DFT results

We ran DFT-r2SCAN on KAu2P (I-42d) (+1.5% biaxial strain in the (001) plane, other dimensions held) (remark: doubtful) and found that its distance from potassium to the closest atom in its first coordination shell is 3.692 Å.
When monoclinic PuNaKCl6 (Cm, no. 8) is calculated with DFT-PBEsol, the distance from potassium to the closest atom in its first coordination shell is 3.004 Å and the maximum distance from K to its first-shell neighbors is 3.166 Å.